DFT results

Task: estimate the PBEsol on HSE06 geometries result for an O vacancy with added 2 H (charge +2; 0.1 Å into the amorphous Al2O3 from the interface; nearest its centre are H at 0.9 Å, H at 1.3 Å and Zn at 2.0 Å) in a stack of amorphous InGaZn4O7 capped with amorphous Al2O3 (remark: atoms' shifts narrowly missed their lab check; one small model of the interface; includes a wider rearrangement of the stack; atoms move off their sites).
Answer: initial-state Zn 2p binding-energy shift caused by the defect (one atom 2.0 Å from the defect's centre) 1.03 eV, initial-state O 1s binding-energy shift caused by the defect (one atom 2.0 Å from the defect's centre) 1.43 eV, initial-state In 3d binding-energy shift caused by the defect (mean over 2 atoms 2.7 Å from the defect's centre) 0.39 eV, initial-state O 1s binding-energy shift caused by the defect (one atom 2.9 Å from the defect's centre) 0.84 eV, initial-state O 1s binding-energy shift caused by the defect (one atom 3.0 Å from the defect's centre) 0.40 eV and initial-state O 1s binding-energy shift caused by the defect (one atom 3.1 Å from the defect's centre) 0.43 eV

Q: What does transition-state theory on ωB97M-V//r2SCAN+rVV10 give for the reaction Ge2H6(g) + H* → GeH3* + GeH4(g) (exchange with a surface group; the molecule's Ge atom gives one of its own H atoms to the leaving group, and takes the surface's) at a surface Si atom on hydrogen-terminated Si(110) surface (1.25 nm² cell) (remark: not checked against measurements; a lower path may exist)?
A: The log10 of the rate constant of crossing the barrier in s⁻¹ (from the adsorbed state, 800 °C) is 5.7.

Q: What does r2SCAN give for wurtzite AlN alloyed with Mg and Hf at 4.17% and 4.17% of the cation sites, respectively (stress-free, one quasi-random Al44Mg2Hf2N48 cell) (remark: the same calculation in r2SCAN+rVV10 missed its lab check)?
A: The electromechanical coupling kt² is 8.4 %.

Q: What does PBE0-D3(BJ)//ωB97X-D3(BJ) give for dissociative electron capture by gaseous SbO2Br to give SbOBr + O⁻ (remark: not checked against measurements)?
A: The thermochemical threshold energy at 0 K is 0.77 eV.

Q: What does ωB97M-V//ωB97X-D3(BJ) give for the gas-phase addition MoO2Br2 + SiH4 → MoO(SiH3)(OH)Br2?
A: The Eckart tunneling factor at the highest transition state (100 °C) is 6.9, the Eckart tunneling factor at the highest transition state (200 °C) is 2.8, the Eckart tunneling factor at the highest transition state (300 °C) is 1.9 and the Eckart tunneling factor at the highest transition state (400 °C) is 1.6.

Q: What does r2SCAN+rVV10 give for a shorted capacitor of polar (Pca21) Hf0.5Zr0.5O2 (001) between W(110) electrodes (8 cation planes thick, ordered alloy, bcc W strained to fit the film, abrupt single-domain model, polarization counted from cubic fluorite, polarized from bottom to top, with one O moved from the film's outermost layer into the electrode at the top interface, one per 79 Å², neutral cell) (remark: not checked against measurements; an unfinished lab check has two electrodes in the wrong order)?
A: The energy to move that O into the electrode is 3.31 eV.

Task: estimate the RPBE on rescaled rev-vdW-DF2 geometries result for Sn in place of one Al atom 4.0 Å below the Al-terminated Al3Ti(110) surface (remark: the same calculation in rev-vdW-DF2 missed its lab check on pure metals).
Answer: substitution energy (Sn taken from solid α-Sn, Al returned to solid Al) 0.67 eV

Q: What does r2SCAN give for oxygen-site bromine in HfZrO4 (space group Cmmm, no. 65) (on the 4g site with 1 Hf + 2 Zr neighbours at a mean 2.10 Å)?
A: The distance from the Br atom to its nearest neighbour, Hf (charge +1) is 2.48 Å, the displacement of the Br atom from the lattice site (charge +1) is 0.46 Å, the distance from the Br atom to its nearest neighbour, Hf (charge 0) is 2.48 Å and the displacement of the Br atom from the lattice site (charge 0) is 0.36 Å.

Q: What does r2SCAN ΔSCF give for a gallium-site vacancy in β-Ga2O3 (charge -3, on the Ga site with 4 O at 1.84 to 1.87 Å, atom: Ga with 6 O at 1.94 to 2.01 Å, part of the defect) (remark: such values missed their lab check, which had only other elements)?
A: The core-level Ga 2p binding-energy shift (relative to the mean over Ga's sites in the perfect crystal) is -1.84 eV, the initial-state part of the Ga 2p shift (relative to the mean over Ga's sites in the perfect crystal) is -1.88 eV and the final-state (screening) part of the Ga 2p shift (relative to the mean over Ga's sites in the perfect crystal) is 0.04 eV.

Task: estimate the transition-state theory on r2SCAN+rVV10 (no better than guessing on published processes) result for the initial uptake of tricarbonyl(trimethylenemethane)ruthenium after the inhibitor aniline (100 Pa; a layer with a one-molecule gap in each cell wherever it stays) on clean Pt(111) vs. amorphous SiO2 with 4.1 OH/nm² (precursor at 10 Pa) (remark: this method missed its lab check on sticking probabilities; first steps on ideal surfaces, not a film's selectivity; one patch of a glass that a learned potential made; the reference surface relaxed to a lower form; the slab has a lower form; this approach missed its lab check on selectivity).
Answer: log10 of the uptake rate on Pt(111) over that on SiO2 (150 °C) 7.6

Q: What does HSE06-D3(BJ)//r2SCAN+rVV10 with a ωB97M-V cluster correction give for the etch step (*Ge)2(*GeH)GeH + HCl(g) → (*Ge)2(*GeH)GeCl + H2(g) (HCl replacing H) on Ge(100)-(2×1):H with one H per dimer atom (1.28 nm² cell) (remark: not checked against measurements)?
A: The adsorption energy before reaction (negative if bound) is -0.21 eV, the reaction energy (from the separated reactants to the separated products) is -0.64 eV, the reaction energy (from the separated reactants to the adsorbed products, before desorption) is -0.70 eV and the desorption energy of the gaseous product is 0.06 eV.

Q: What does ωB97M-V/SMD//B3LYP-D4 give for the first transition state in the aqueous cleavage of the Si-O bond of Si(NH2)3-OSiH3 (a cluster model of silicon oxynitride) by H3PO4 (3 further explicit waters, etchant at 1 mol/L, associative path; at this point: Si-O forms)?
A: The Si-O Wiberg bond order (bond to the leaving group) is 0.67, the intrinsic atomic orbital charge on the central Si is 1.79 e, the intrinsic atomic orbital charge on the leaving O is -1.02 e and the Si-O Wiberg bond order (forming bond) is 0.19.